Calculated properties

compound & symmetry & system & method & remark & result \\
\hline
an NbOI2-type monolayer of NbOCl2 & - & at -1% biaxial strain, uniform polarization reversal at fixed lattice & HSE06 on r²SCAN+rVV10 geometries & not checked against measurements; not at this method's own saddle & ferroelectric switching barrier 16.11 meV per 8-atom cell \\
alpha-aluminum(III) oxide & R-3c & nearest-neighbor Y$_{Al}$–O$_{i}$ pair, charge +2, spin 1, about C1 symmetry, nucleus: O with 1 O at 1.38 Å and 3 Al at 1.88 to 2.04 Å, 5.26 Å from the atom with the most spin & PBEsol on HSE06 geometries & - & isotropic hyperfine parameter a for ¹⁷O -2.17 MHz; ¹⁷O dipolar hyperfine coupling T (A∥ = a$_{iso}$ + 2T) -7.15 MHz; electric quadrupole interaction constant eQV_zz/h of O-17 -15.2 MHz; net spin within the atom's Voronoi cell 0.075 electrons \\
reaction Al(C2H5)(acac)* → Al(acac)* + C2H5* on Al/Cu-terminated θ-CuAl2(101) & - & acac: acetylacetonate & RPBE//rev-vdW-DF2 & - & reaction barrier measured from the adsorbed reactant 0.90 eV \\
O vacancy in the vicinity of the a-SiO$_{2}$/a-La$_{2}$O$_{3}$ interface & - & distance to interface 2 = 4.6 Å, in a-SiO$_{2}$, Si coordination number 2 & DFT-HSE06 & one site in one model; this method missed its lab check & defect level (0/-2) above E$_{V}$ of a-La$_{2}$O$_{3}$ 4.55 eV; E$_{CBM}$(a-La$_{2}$O$_{3}$) − ε(0/-2) 0.18 eV; defect level (0/-2) above E$_{V}$ of a-SiO$_{2}$ 6.76 eV; E$_{CBM}$(a-SiO$_{2}$) − ε(0/-2) 0.71 eV \\
(0001) surface of β-Si$_{3}$N$_{4}$ covered with NH$_{2}$ (6.0 nm⁻²) and NH (6.0 nm⁻²) & - & reaction N-H* + N-Ta(NMe2)4* → (N)2Ta(NMe2)3* + HNMe2 (later ligand exchange; following N-H* + Ta(NMe2)5 → N-Ta(NMe2)4* + HNMe2; the grafted Ta is bonded to one NH of the surface), slab area 1.50 nm² per cell & r²SCAN+rVV10 & may be largely strain & zero-point correction to the reaction energy to the separated products -0.04 eV \\
thermally activated ALD of Ir on iridium (111) with an Ir(hexafluoroacetylacetonato)(CO)$_{2}$ half-cycle followed by the O$_{2}$ half-cycle & - & doses: 10 Pa for 2 s then 100 Pa for 10 s, with 5 s purges, hfac: hexafluoroacetylacetonate & a mean-field microkinetic model on rev-vdW-DF2 (worse than guessing on published processes) & this model missed its lab check; the model has no sink for the precursor's carbon, so any that stays limits growth; self-limited growth & net growth per cycle (GPC) of Ir at 300 °C 2.2 atoms/nm² \\
Zn₇MgSe₈ & F-43m, #216 & potassium-on-zinc substitution, ordered alloy, Wyckoff position 4b, coordinated by 4 Se at an average distance of 2.47 Å & r²SCAN with HSE06 band edges & a further charge may be stable; this method missed its lab check & upper limit of the stable charge-state range 0.00 e; lower end of the stable charge-state range -1 e \\
Al(MeCp)I adsorbed on Al-terminated D023-ZrAl3(110) & - & - & optB88-vdW//rev-vdW-DF2 & the same calculation in rev-vdW-DF2 missed its lab check; some starts fell apart, so it may be short-lived & formation energy referenced to solid Al and gas-phase CH$_{4}$, HI and H$_{2}$ 3.36 eV \\
clean Si$_{0.5}$Ge$_{0.5}$(001)-(2×1), coherently strained to the Si lattice constant (−2.0%) & - & reaction Se (adatom) + Si (top layer) → Se (top layer) + Si (adatom) (an adatom's exchange into the top layer), periodic surface cell, 2.36 nm² & r²SCAN+rVV10 & not checked against measurements; one random arrangement of the alloy & E$_{a}$ 1.74 eV; reverse barrier 1.33 eV \\
surface obtained by adding 6.8 HF units per nm² to clean Si(100) with p(2×2) dimer buckling & - & recoil ejection of F from the surface, momentum imparted along the outward normal to the topmost atom, F, held to the surface by 1 F-Si bond, 1.18 nm² surface cell at 0 K & r²SCAN molecular dynamics & not checked against measurements & est. post-escape outward K.E. of F$_{3}$Si (recoil energy 7.334 eV) 0.23 eV \\
ordered Hf$_{0.5}$Zr$_{0.5}$O$_{2}$ & P-1 & Rh$_{Zr}$ defect, ordered phase of the alloy & DFT-HSE06 & less sure for a partly filled d or f shell; a charge may not be stable; an unsure finite-size correction; the carriers may be the host's own; the host's gap may be too narrow & (5−/3−) defect level above the top of the valence band 5.37 eV; (5−/3−) defect level below the bottom of the conduction band 0.08 eV \\
gaseous AlCl2(NH2) & - & name: amidodichloroaluminium & binary-encounter-Bethe (BEB) theory on G0W0 levels//ωB97X-D3(BJ) & not checked against measurements & electron kinetic energy at the ionisation cross-section peak (E$_{peak}$) 69 eV \\
gaseous SePhCl & - & name: chloro(phenyl)selenium & PBE0-D3(BJ)//ωB97X-D3(BJ) & not checked against measurements & VIE 8.50 eV; adiabatic ionization energy 8.00 eV; vertical electron affinity (VEA) 0.66 eV; EA (adiabatic) 1.77 eV; vertical electron detachment energy of the anion 3.08 eV \\
cubic yttrium sesquioxide & Ia-3 & nearest-neighbor Ge$_{Y}$–Hf$_{Y}$ pair, charge 0, on the Y site with 6 O at 2.28 Å and the Y site with 6 O at 2.25 to 2.33 Å, atom: O with 1 Hf at 2.09 Å and 2 Y at 2.20 to 2.21 Å, 2.1 Å from the defect & DFT-r2SCAN & - & ground-state partial charge on oxygen from Bader analysis -1.39 e; Bader charge difference Δq of O (defective minus pristine crystal) 0.08 e \\
CH on the Si-terminated tetragonal WSi$_{2}$(112) surface at an initial N coverage of 12.1 atoms/nm² & - & cell cross-section 1.24 nm^2 & RPBE//rev-vdW-DF2 & the same calculation in rev-vdW-DF2 missed its lab check on clean surfaces; the surface itself rearranges; the layer rearranges into a higher form than its reference, and a lower one may exist; the layer has a lower arrangement that the search missed; may include a further rebuilding of the surface & formation energy (reference species: CH$_{4}$(g), H$_{2}$(g)) 1.45 eV; E$_{ads}$ − E$_{ads}$(clean surface), positive if weaker 0.31 eV \\
ligand redistribution Hf(CH$_{3}$)Cl$_{3}$(g) + Al(CH$_{3}$)$_{3}$(g) → Hf(CH$_{3}$)$_{2}$Cl$_{2}$(g) + Al(CH$_{3}$)$_{2}$Cl(g) & - & - & ωB97X-D3(BJ) & - & 298 K reaction entropy at 1 bar 16.6 J/(mol K); vibrational zero-point term in Δ$_{r}$H -1.8 kJ/mol \\